First-principles data

- Sn₂Si₅O₁₂ (space group #121): r²SCAN theoretical least direct gap 4.28 eV
- BaInAsTe (space group #14): HSE theoretical least direct gap 1.08 eV, theoretical band gap with spin-orbit coupling 0.85 eV